Computed values

CdSnSb2 in R3m, no. 160 was studied in PBE, where its electronic density of states near the Fermi level (within about 0.2 eV) equals 0.239 states/eV per atom and its ⟨vF⟩ equals 4.314 10⁵ m/s.
The (11-20) surface of CrPtTe2 in P-3m1 (8.4 Å film) was studied in PBEsol, where its electronic density of states near the Fermi level (within about 0.2 eV) equals 0.723 states/eV per atom and its maximum local spin moment equals 3.031 μ_B.
The (11-20) surface of CuAl2SiN4 in P-6m2, no. 187 (4.7 Å film) was studied in PBE, where its electronic density of states near the Fermi level (within about 0.2 eV) equals 0.299 states/eV per atom.
BaPtSi3 in I4mm, no. 107 was studied in PBEsol, where its electronic density of states near the Fermi level (within about 0.2 eV) equals 0.332 states/eV per atom.
Within PBE, NbMo2 in P-3m1, no. 164 is found to have an electronic density of states near the Fermi level (within about 0.2 eV) of 0.864 states/eV per atom.
The (110) surface of TiVGe2Si2 in F222, no. 22 (8.4 Å film) was studied in PBEsol, where its electronic density of states near the Fermi level (within about 0.2 eV) equals 0.793 states/eV per atom.
Within WC, the (10-10) surface of HfTa2C3 in P-3m1, no. 164 (5.5 Å film) is found to have an electronic density of states near the Fermi level (within about 0.2 eV) of 0.544 states/eV per atom.
Within WC, the (001) surface of rock-salt LaP (15.1 Å film) (remark: doubtful) is found to have an electronic density of states near the Fermi level (within about 0.2 eV) of 0.066 states/eV per atom.
The (100) surface of Ag2In5 in C2/m, no. 12 (10.0 Å film) was studied in PBEsol (remark: doubtful: the cells may differ in a second way, such as a distortion that only some of them made, so their differences needn't come from the stated change), where its electronic density of states near the Fermi level (within about 0.2 eV) equals 0.432 states/eV per atom.
Within r2SCAN+rVV10, the (110) surface of CuIn4 in Ccce, no. 68 (8.2 Å film) (remark: doubtful) is found to have an electronic density of states near the Fermi level (within about 0.2 eV) of 0.440 states/eV per atom.
Within vdW-DF-cx, Mo2Re in Fmmm, no. 69 is found to have an electronic density of states near the Fermi level (within about 0.2 eV) of 0.887 states/eV per atom, a ⟨vF⟩ of 6.518 10⁵ m/s, a Hill-averaged shear modulus GH of 134.3 GPa, a Young's modulus (Voigt–Reuss–Hill average) of 352.7 GPa, a Poisson's ratio (Voigt–Reuss–Hill average) of 0.313 and a longitudinal sound speed in the polycrystalline material of 5.998 km s⁻¹.
Within PBEsol, the (110) surface of ordered Hf0.5Zr0.5N in P4/mmm, no. 123 (9.1 Å film) is found to have an electronic density of states near the Fermi level (within about 0.2 eV) of 0.402 states/eV per atom.
Within WC, a (010) slab of NiCu5 (about 11 Å thick, with Ag for the outermost Cu) is found to have an electronic density of states near the Fermi level (within about 0.2 eV) of 0.387 states/eV per atom.
The (11-20) surface of Ag3Ge in P-6m2, no. 187 (7.2 Å film) was studied in PBE (remark: doubtful), where its electronic density of states near the Fermi level (within about 0.2 eV) equals 0.346 states/eV per atom.
The (10-11) surface of CaAl2Ge2 in P-3m1 (13.0 Å film) was studied in PBE, where its electronic density of states near the Fermi level (within about 0.2 eV) equals 0.068 states/eV per atom.
Within PBE, the (010) surface of TiNbSi4 in Amm2 (3.5 Å film) is found to have an electronic density of states near the Fermi level (within about 0.2 eV) of 0.934 states/eV per atom.
A (111) slab of IrSi2 (about 10 Å thick) was studied in BLYP, where its electronic density of states near the Fermi level (within about 0.2 eV) equals 0.607 states/eV per atom.
Within r2SCAN+rVV10, the (001) surface of MnP-type WP in Pnma (12.5 Å film) is found to have an electronic density of states near the Fermi level (within about 0.2 eV) of 0.492 states/eV per atom.
The (010) surface of FeNiB in Ima2, no. 46 (7.5 Å film) was studied in PBEsol, where its electronic density of states near the Fermi level (within about 0.2 eV) equals 0.799 states/eV per atom, its spin polarization ratio near the Fermi energy equals -49.37 % and its maximum local spin moment equals 2.587 μ_B.
Within PBEsol, rock-salt InN in Fm-3m (remark: doubtful) is found to have an electronic density of states near the Fermi level (within about 0.2 eV) of 0.009 states/eV per atom.
The (100) surface of D022-ordered CrNi3 (5.2 Å film) was studied in revPBE (remark: not the ground state), where its electronic density of states near the Fermi level (within about 0.2 eV) equals 1.471 states/eV per atom, its spin polarization ratio near the Fermi energy equals 32.78 % and its maximum local spin moment equals 3.194 μ_B.
Within PBE, a (010) slab of VNi2 (about 7 Å thick, with Mo for the outermost V) is found to have an electronic density of states near the Fermi level (within about 0.2 eV) of 1.370 states/eV per atom.
NiAgCu2 in I-4m2, no. 119 was studied in r2SCAN+rVV10, where its electronic density of states near the Fermi level (within about 0.2 eV) equals 0.450 states/eV per atom and its ⟨vF⟩ equals 6.006 10⁵ m/s.
The (11-20) surface of WC-type TaC in P-6m2, no. 187 (6.0 Å film) was studied in PBE, where its electronic density of states near the Fermi level (within about 0.2 eV) equals 0.469 states/eV per atom.
BaMg2Pb2 in P4/nmm, no. 129 was studied in PBE (remark: doubtful), where its electronic density of states near the Fermi level (within about 0.2 eV) equals 0.219 states/eV per atom.
Within PBE, MnVP2 in Pmn2_1, no. 31 is found to have an electronic density of states near the Fermi level (within about 0.2 eV) of 0.730 states/eV per atom.
Within PBE, the (100) surface of rutile VO2 (4.6 Å film) is found to have an electronic density of states near the Fermi level (within about 0.2 eV) of 0.411 states/eV per atom, a spin polarization ratio near the Fermi energy of 99.55 % and a maximum local spin moment of 1.039 μ_B.
The (110) surface of L10 NiPd in P4/mmm, no. 123 (11.5 Å film) was studied in PBE, where its electronic density of states near the Fermi level (within about 0.2 eV) equals 1.666 states/eV per atom, its spin polarization ratio near the Fermi energy equals -77.27 % and its maximum local spin moment equals 0.869 μ_B.
The (010) surface of ordered WGe0.5Si1.5 in Amm2, no. 38 (9.2 Å film) was studied in PBEsol (remark: doubtful), where its electronic density of states near the Fermi level (within about 0.2 eV) equals 0.510 states/eV per atom.
The (110) surface of bcc In (16.2 Å film) was studied in PBEsol+SOC, where its electronic density of states near the Fermi level (within about 0.2 eV) equals 0.554 states/eV per atom.
Within LDA, Ti4CN3 in R-3m, no. 166 is found to have an electronic density of states near the Fermi level (within about 0.2 eV) of 0.367 states/eV per atom.
Within r²SCAN, Ta3WMo2 in Amm2 is found to have an electronic density of states near the Fermi level (within about 0.2 eV) of 0.667 states/eV per atom.